Calculated properties

PBE predicts that an atomically thin sheet of MnSb₂Se₂Te₂ has a VBM depth below vacuum of 4.98 eV.
PBEsol gives an atomically thin sheet of MoS₂ (molybdenum disulphide) a VBM depth below vacuum of 5.97 eV.
PBE predicts that an atomically thin sheet of HfSSe (+2.4% biaxial strain in its plane) (remark: doubtful) has a VBM depth below vacuum of 6.08 eV.
WC gives an atomically thin sheet of BiSb₃Se₃Te₃ a VBM depth below vacuum of 5.22 eV.
HSE06@PBE predicts that an atomically thin sheet of AlGa₅Se₆ (+1.5% biaxial strain in its plane) (remark: doubtful) has a VBM depth below vacuum of 6.17 eV.
PBEsol gives an atomically thin sheet of GeTe (germanium monotelluride) a VBM depth below vacuum of 4.17 eV.
PBE predicts that a sheet of In4Se3S (+4% biaxial strain in its plane) (remark: doubtful) has a VBM depth below vacuum of 5.80 eV.
HSE06 gives an atomically thin sheet of Sb₂SeTe₂ (+1.5% biaxial strain in its plane) (remark: doubtful) a VBM depth below vacuum of 5.29 eV.
PBEsol predicts that an atomically thin sheet of HfZrS₂Se₂ (+1.5% biaxial strain in its plane) has a VBM depth below vacuum of 6.01 eV.
PBE gives a sheet of GeBi2STe3 (+3% uniaxial strain in its plane, at right angles to a shortest lattice vector) (remark: doubtful: the k-points may have missed a band edge, or a crossing of bands) a VBM depth below vacuum of 5.31 eV.
HSE06@PBE predicts that an atomically thin sheet of PbP has a VBM depth below vacuum of 5.57 eV.
r²SCAN predicts that an atomically thin sheet of WSSe (remark: doubtful) has a VBM depth below vacuum of 5.98 eV.
HSE06 predicts that an atomically thin sheet of PtS₂ (platinum(IV) sulfide) has a VBM depth below vacuum of 7.02 eV.
PBEsol gives an atomically thin sheet of ordered In₀.₅Ga₀.₅S (+1% uniaxial strain along a shortest lattice vector) a VBM depth below vacuum of 6.36 eV.
PBEsol predicts that a sheet of Ga3Se2S (remark: doubtful) has a VBM depth below vacuum of 5.63 eV.
HSE06 predicts that a sheet of Ga2SeS (remark: doubtful) has a VBM depth below vacuum of 6.73 eV.
LAK predicts that an atomically thin sheet of Hf₃TiSSe₇ (+4% biaxial strain in its plane) has a VBM depth below vacuum of 6.15 eV.
PBE0@PBE gives a sheet of SnPtS2Se2 (+0.5% uniaxial strain in its plane, at right angles to a shortest lattice vector) (remark: doubtful) a VBM depth below vacuum of 6.35 eV.
PBE gives an atomically thin sheet of WMoSe₃Te (+0.75% uniaxial strain in its plane, at right angles to a shortest lattice vector) (remark: doubtful) a VBM depth below vacuum of 5.30 eV.
HSE06@PBE gives an atomically thin sheet of In₅GaTe₆ a VBM depth below vacuum of 5.80 eV.
PBE predicts that a sheet of SnSe (on the lattice of PbSe) has a VBM depth below vacuum of 4.48 eV.
PBE gives an atomically thin sheet of GeGaSbTe₄ (+2.4% biaxial strain in its plane) (remark: doubtful) a VBM depth below vacuum of 5.14 eV.
PBEsol predicts that a sheet of HgCl2 (on the lattice of CdCl2) has a VBM depth below vacuum of 7.46 eV.
PBEsol gives a sheet of Pb2Sn2I7Br (+2% biaxial strain in its plane) (remark: doubtful) a VBM depth below vacuum of 6.08 eV.